Simulation summary

chlorine-terminated Si(110) surface, reaction P(SiH3)3(g) + Cl* → P(SiH3)2* + SiH3Cl(g) (exchange with a surface group; the two bonds swap partners) at a surface Si atom, lateral cell area of 1.25 nm² / RPBE//r²SCAN+rVV10 (remark: not checked against measurements; includes the strain of a crowded layer; the saddle may be that of another motion) / transition-state energy relative to the adsorbed state: 4.83 eV / transition-state energy relative to the separated reactants: 5.04 eV / E<sub>a</sub>,rev (from adsorbed products): 3.73 eV / ΔE‡_overall, largest rise from any state to a subsequent one, desorption step included: 5.04 eV
SiO<sub>2</sub>(101) (α-cristobalite, 4.9 surface Cl/nm²), reaction BuSH → SBu* + H* (by S-H scission, opening one of the surface's Si-O bonds; BuSH = butanethiol), slab cell with a surface area of 1.63 nm² / ωB97M-V//r²SCAN+rVV10 (remark: r2SCAN+rVV10 missed its lab check on barriers; a lower path may exist) / ΔE‡ (from the adsorbed state): 2.20 eV / transition-state energy relative to the separated reactants: 1.72 eV